Calculated properties

| compound | space group | case | functional | remark | result | experimental value |
|---|---|---|---|---|---|---|
| LiAlGeSi6As2 | P3m1 | - | r2SCAN | - | ΔHf -0.19 eV per atom | - |
| As₄Ge₃ | #62 | temperature: 300 | r2SCAN | - | κL along c at 300 K (r2SCAN-BTE) 26.14 W/m·K | - |
| Co₃CuN | #221 | - | OFR2 | - | theoretical density 8.32 g cm⁻³; density of states at the Fermi level 0.64 per eV per atom | - |
| In₆O₁₂W | #148 | - | Meep, on r2SCAN with the gap of HSE06 | - | flat-lens zone efficiency η under 633 nm illumination 36 % | - |
| AgNa₅O₁₈P₆ | #1 | - | r2SCAN+rVV10 | - | modulus of elasticity in shear 20 GPa; modulus of elasticity 54 GPa | - |
| Pt2SeS | P-4m2 | - | r2SCAN | - | net spin moment 0.00 μB per atom | - |
| Nb₇O₁₀V₂ | #123 | - | r2SCAN+U | - | net spin moment 0.00 μB per atom | - |
| AcKS₂(0001) | #194 | - | r2SCAN+rVV10 | - | surface energy σ 0.53 J/m2 | - |
| Al2Ti3Si2O13 | P31m | (11-21) surface | r2SCAN | may be polar | surface energy σ 1.22 J/m2 | - |
| Ba2HfTiO6 | Fm-3m | - | HSE06 | - | calculated band gap 3.99 eV | BaHf0.5Ti0.5O3 (alloy, amorphous): optical gap 4.6 eV (film, spectroscopic ellipsometry) |
| Sr2CaSbO6 | P21/c | (111) surface | r2SCAN | - | work function φ 5.77 eV | - |
| KSbS2 | Cc | - | r2SCAN+rVV10 | - | atomic volume 29.7 Å^3/atom | - |
| CoGe₂ | #225 | spin-orbit: if heavy | anisotropic Eliashberg theory in r2SCAN | - | superconducting transition temperature from anisotropic Eliashberg theory in r2SCAN, including any correction for spin-orbit coupling 2.2 K | - |
| Ag2PtO3 | C2/m | - | HSE06 | - | calculated band gap 1.14 eV | - |
| STe₃Zn₄ | #31 | - | r2SCANh | - | calculated min. direct gap 2.42 eV; calculated SOC-corrected band gap 2.22 eV; theoretical density 5.38 g cm⁻³; energy above the lowest-energy combination of other phases 30 meV per atom | - |
| O₄SiV₂ | #227 | temperature: 600 | Boltzmann equation in r2SCAN+U | without scattering by spins | average lattice thermal conductivity at 600 K (r2SCAN+U) 15.1 W/m·K; smallest principal value of the lattice thermal conductivity tensor at 600 K from the Boltzmann transport equation with r²SCAN+U 15.07 W/m·K; lattice thermal conductivity anisotropy κ_max/κ_min at 600 K (r2SCAN+U, BTE) 1.00 | - |
| GaSb | #55 | - | r2SCAN+rVV10 | - | atomic volume 29.1 Å^3/atom | - |
| AlNaSn₅ | #1 | - | r2SCAN+rVV10 | - | atomic volume 31.5 Å^3/atom | - |
| GaTeBr | Cmc21 | - | HSE06+D3 | - | calculated band gap 2.92 eV | - |
| BBaFO₃Zn | #174 | - | r2SCAN, of the electrons alone, at long wavelengths | - | birefringence 0.045; index of refraction 1.703 | - |
| C₃MgW₂ | #194 | - | r2SCAN | - | ΔHf 0.13 eV per atom | - |
| Ba₃Lu₂O₉Y₂ | #146 | - | r2SCAN | - | ΔHf -3.47 eV per atom | - |
| CLi₂N₂ | #139 | - | r2SCAN | - | theoretical density 1.54 g cm⁻³; energy above the lowest-energy combination of other phases -366 meV per atom; cohesive energy Ec 4.83 eV per atom | density 1.51 g/cm³ (tetragonal) |
| Ca5Sn2Ge2Te3 | P4/mmm | - | r2SCAN | - | bulk elastic modulus 43 GPa | - |
| CsHgAlTe3 | C2/c | - | HSE06 | - | calculated band gap 2.06 eV | - |
| V7SbO20 | P1 | (1-10) surface | r2SCAN+rVV10 | - | surface energy σ 0.62 J/m2 | - |
| In₂NZr₆(100) | #225 | - | r2SCAN | - | surface energy σ 1.56 J/m2 | - |
| F₆GaIn | #148 | - | r2SCAN | - | atomic volume 13.0 Å^3/atom | - |
| PtP3 | Im-3 | - | r2SCAN | - | bulk elastic modulus 141 GPa | - |
| O₆PbTaTlZr | #160 | - | r2SCAN | - | ΔHf -2.57 eV per atom | - |
| half-Heusler TiCoAs | F-43m | - | HSE06 | - | calculated min. direct gap 2.70 eV | - |
| Ba4Pt9Au3 | R-3m | - | r2SCAN | - | net spin moment 0.00 μB per atom | - |